First-principles data

1. YRu3Si2 (10-10) [#191]: PBEsol γ_surf 2.24 J/m²